First-principles data

## AlRaO6I in P312, neutral point defect O_i, periodic cell with 27 atoms
DD-r²SCANH results
remark: doubtful: the cell's symmetry or starting geometry may have kept it from a lower structure
theoretical widest band gap in the vicinity of the Fermi level: 2.861 eV
theoretical HOMO-LUMO gap: 2.861 eV
M_tot per cell: 2 Bohr magnetons
max. atomic spin moment ms: 1.506 Bohr magnetons

## PtSnHfSe6 in Cm
HISS results
theoretical widest band gap in the vicinity of the Fermi level: 1.669 eV
theoretical HOMO-LUMO gap: 1.669 eV

## Ca3GeN3 in R-3, neutral Ca vacancy, 28-atom cell
r²SCAN+D3(BJ) results
remark: doubtful
theoretical widest band gap in the vicinity of the Fermi level: 0.528 eV

## Zn2SeTe in Cm, neutral point defect V_Se (site 1 of 3), periodic cell with 36 atoms
r2SCAN meta-GGA results
theoretical widest band gap in the vicinity of the Fermi level: 1.374 eV
theoretical HOMO-LUMO gap: 1.374 eV
measured: undoped ZnSe0.5Te0.5 (alloy, F-43m): band gap 2.3 eV

## Ba5Sb4 in P21/c, Ra substituting for Ba (site 1 of 3), 1 in 20
r2SCAN meta-GGA results
theoretical widest band gap in the vicinity of the Fermi level: 0.426 eV
theoretical HOMO-LUMO gap: 0.426 eV

## MoSeTe in P-3m1, neutral point defect V_Te (site 2 of 2), periodic cell with 36 atoms
HSE06 hybrid DFT results
theoretical widest band gap in the vicinity of the Fermi level: 0.457 eV
theoretical HOMO-LUMO gap: 0.457 eV

## Sc5Al3N8 in P2/m, Ge substituting for Al (site 1 of 2), 1 in 6
DFT (PBEsol) results
theoretical widest band gap in the vicinity of the Fermi level: 0.408 eV
theoretical HOMO-LUMO gap: 0.000 eV

## Zn6Mg2S7Se in P3m1, point defect Te_S (site 4 of 7), substituted fraction x = 1/21
DSH results
theoretical widest band gap in the vicinity of the Fermi level: 3.488 eV
theoretical HOMO-LUMO gap: 3.488 eV

## CdMgTe2 in Pmc21
evGW@r²SCAN results
theoretical widest band gap in the vicinity of the Fermi level: 2.698 eV
theoretical HOMO-LUMO gap: 2.698 eV

## MoScO4F in C2/m, neutral point defect V_O (site 2 of 3), periodic cell with 28 atoms
r²SCANh results
theoretical widest band gap in the vicinity of the Fermi level: 2.686 eV
theoretical HOMO-LUMO gap: 2.207 eV

## low cristobalite (silicon dioxide), point defect Be_Si, substituted fraction x = 1/8
DD-PBE0 results
theoretical widest band gap in the vicinity of the Fermi level: 4.347 eV
theoretical HOMO-LUMO gap: 4.072 eV
M_tot per cell: 2 Bohr magnetons
max. atomic spin moment ms: 0.431 Bohr magnetons
measured: undoped SiO2 (quartz, P3121): band gap 9.0 eV (approximate)

## orthorhombic beryllium silicon nitride in Pna21, point defect Se_Be, x_Se = 6.25%
r2SCAN meta-GGA results
remark: doubtful: the cell isn't fully relaxed
theoretical widest band gap in the vicinity of the Fermi level: 2.345 eV
theoretical HOMO-LUMO gap: 2.345 eV